Calculated properties

[harmonic transition-state theory on RPBE//rev-vdW-DF2] reaction MoCp2Cl2* + O* → Mo(cyclo[CCHCHCHCH])CpCl2* + OH* on Mo(110) (remark: an adsorbate's ring lies on the surface, and has nearly left its metal; the path may rise further; the barrier may be far too high, as the path may not begin at the reactant's lowest pose; only an estimate, as no saddle converged; further bonds break past the saddle): lg(k_rev/s⁻¹) at 300 °C, site-normalised, unit coverages = -9.1
[(RPA+rSE)@PBEsol//r2SCAN+rVV10] 4H-SiC(000-1) terminated by one H per top-layer C atom, after adsorption of 12.2 H nm⁻², reaction 1/2 H2(g) → H(surface), 0.98 nm² cell (remark: r2SCAN+rVV10 missed its lab check on metals; a rebuilt layer, which a real surface needn't reach; on the hexagonally stacked one of this polytype's two terraces): integral reaction energy at this coverage, averaged from zero coverage = 0.10 eV
[r2SCAN with semicore states] amorphous In-Zn oxide (In:Zn = 1:1), O atom (bonded to 1 In and 3 Zn at 1.92 to 2.22 Å), defect-free, quenched sample 7 (remark: such values missed their lab check; a learned potential made the glass): nuclear quadrupole coupling constant C_Q of ¹⁷O = -3.46 MHz
[dielectric-dependent range-separated hybrid r2SCAN] Zr on W's site beside a vacancy of Se in free-standing monolayer 2H-WSe2 (remark: a charge is only barely stable; such values missed their lab check): charge-state transition level (+/0) referenced to the VBM = 0.14 eV, charge-state transition level (+/0) under the CBM = 2.44 eV, (+1/0) charge transition level relative to the vacuum level = -5.63 eV
[LDA] wurtzite ZnS with Ca on 41.7% of the cation sites, stress-free, one quasi-random Zn28Ca20S48 cell, single domain (remark: not checked against measurements): 33 component of the piezoelectric stress tensor e = 1.25 C m⁻², 31 component of the piezoelectric stress tensor e = -0.29 C m⁻², 15 component of the piezoelectric stress tensor e = -0.11 C m⁻², piezoelectric modulus e31,f of a laterally clamped film = -1.15 C m⁻²
[ωB97X-D3(BJ)] reactant complex (RC) for the ligand-exchange reaction RhCl(CO)2 + BBr3 → RhBr(CO)2 + BBr2Cl in the gas phase, singlet: d(B–Cl) for the bond formed by the reaction = 3.50 Å, Mayer bond index of the B-Cl bond that the reaction creates = 0.00
[DD-RSH-CAM] zinc-blende GeSi, point defect Ta_Ge (remark: unreliable, as a larger cell changes the relaxation energy greatly): relaxation energy for electron capture in charge state 0 = 0.10 eV
[DD-r2SCAN] α-quartz SiO2 in P3221, vacancy of Si next to interstitial H, net spin 2 μB at charge +1 and 1 μB at charge 0 (remark: one vibration describes it poorly; such barriers missed their lab check, and real ones can be far lower): classical e⁻ capture barrier (CCD curve crossing, q_initial = +1) = 2.31 eV, Marcus electron-capture barrier, q = +1 = 0.54 eV, Eb,p (classical, CC diagram, q = 0 before capture) = 0.41 eV, Eb (Marcus), hole capture, q = 0 = 0.01 eV